Simulation summary

BaV2F6 (P-31m); r²SCAN+U; magnitude of C_Q(V) 0.527 MHz; highest nuclear quadrupole resonance frequency of vanadium 0.113 MHz; EFG V_zz (F) -4.18 ×10²¹ V/m²; η_Q(F) 0.48
NiPd4Al (Cmmm, No. 65); DFT-r2SCAN; plasma energy ħω_p 3.42 eV; root-mean-square Fermi velocity 3.52 ×10⁵ m/s; product of resistivity and mean free path 18.7 ×10⁻¹⁶ Ω m²; minimum plasma energy ħω_p 2.89 eV; ħω_p (max) 3.83 eV; ρ_0λ along the best axis 14.4 ×10⁻¹⁶ Ω m²